{"compound": "underdense amorphous InGaZnO4 of density 4.75 g/cm³", "system": "O atom (bonded to 1 In and 2 Ga; 3.40 Å from the defect) at an O vacancy (charge +2; the missing O was bonded to 2 Ga and 1 Zn; nearest metals Ga at 2.5 Å, Ga at 2.9 Å, Zn at 3.0 Å, Ga at 3.6 Å and In at 3.8 Å)", "method": "HSE06 on r2SCAN geometries", "remark": "such values missed their lab check; a learned potential made the glass", "nuclear quadrupole coupling constant C_Q of ¹⁷O [MHz]": 4.49}